tetragonal V₂CrCo (P4/mmm) was studied in DFT-r2SCAN, where its magnetic moment equals 0.30 Bohr magnetons per atom.
Within DFT-r2SCAN, Sc2MnFeGe2C (Cm) is found to have a magnetic moment of 0.00 Bohr magnetons per atom.
Within DFT-r2SCAN, tetragonal La₄YMg₅ (P4/mmm) is found to have a magnetic moment of 0.00 Bohr magnetons per atom.
Cs2U2Te5 (Cmce) was studied in r2SCAN+rVV10, where its magnetic moment equals 0.44 Bohr magnetons per atom.
Within r2SCAN+U, rhombohedral Li₃Cr₃SiO₈ (R3̄m) is found to have a magnetic moment of 0.00 Bohr magnetons per atom.
Within DFT-r2SCAN, orthorhombic Mn₂Pd₃Au₃ (Immm) is found to have a magnetic moment of 1.09 Bohr magnetons per atom.
Within DFT-r2SCAN, LiCeGe2 (Pnma) is found to have a magnetic moment of 0.27 Bohr magnetons per atom.
Within DFT-r2SCAN, K6TiF12 (R-3) is found to have a magnetic moment of 0.11 Bohr magnetons per atom.
Within DFT-r2SCAN, tetragonal VZn₂Al (P4/mmm) is found to have a magnetic moment of 0.00 Bohr magnetons per atom.
Within r2SCAN+U+rVV10, monoclinic Tl₂SrFeCl₆ (P2₁/c) is found to have a magnetic moment of 0.00 Bohr magnetons per atom.
Within DFT-r2SCAN, cubic CuPd₂O₄ (Fd3̄m) is found to have a magnetic moment of 0.00 Bohr magnetons per atom.
Within DFT-r2SCAN, trigonal Cs₃AgHg₂F₉ (P3̄m1) is found to have a magnetic moment of 0.00 Bohr magnetons per atom.